Calculated properties

Crystal; Space group; Method; ε′(633 nm); Dielectric loss factor ε″ at 633 nm wavelength
TaPd9Al2; P4/mmm; r2SCAN; 2.9; 37
ThPb; I41/amd; r2SCAN; -1.7; 22
Mg3Pd4Ag; R-3m; r2SCAN; -7.3; 11
La2Fe2I; P63/mmc; r2SCAN+rVV10; 5.1; 19
La6AsP2Se3; C2/m; r2SCAN+rVV10; 4.9; 0.98
CmO2; Fm-3m; r2SCAN; 3.1; 3.3
LaMgZn; P-6m2; r2SCAN; -11; 18
Zr2CrIn; P4/mmm; r2SCAN; 9.7; 28
Sr3Mg2In3; Immm; r2SCAN; -7.9; 18
Sc4Si3; I-43d; r2SCAN; 2.4; 17
La6CoRuSn2; I4/mmm; r2SCAN; 3.2; 18
ScMg2Pd; F-43m; r2SCAN; 0.71; 13
UAu2; P6/mmm; r2SCAN; -0.79; 20
alpha-WP2; -; r2SCAN; 18; 11
Y5MgPd6; Immm; r2SCAN; -7.9; 6.7
Mg2CuGe; P21/m; r2SCAN; 2.0; 20
MoRh5Zn4; P4/mmm; r2SCAN; -3.1; 21
Hf3Cu2Zn3; P-62m; r2SCAN; -6.4; 25
Sr2Sc2Si2O; I4/mmm; r2SCAN; 5.3; 10
Mg2Pt3Sn2; R3m; r2SCAN; -7.3; 13
TaRe3Be8; P3m1; r2SCAN; 4.9; 23
Pd7Al3; C2/m; r2SCAN; -6.6; 21
Mo2MnFe3; P63/mmc; r2SCAN; -1.9; 34
Sc2N; R-3m; r2SCAN; 0.87; 7.6
VMo; Imma; r2SCAN; -1.3; 29
HfTi3Zn2; P4/mmm; r2SCAN; -1.8; 21
NbRuPtCu; Pmmm; r2SCAN; 7.3; 47
SrZn2Si2; P21/m; r2SCAN; 14; 18
Zr6NiC4; Cmcm; r2SCAN; 3.7; 13
BaAu6Si; R-3m; r2SCAN; 2.4; 24
Au8In2Ga; Immm; r2SCAN; -14; 18
YNi2GeSi; I4mm; r2SCAN; -0.55; 10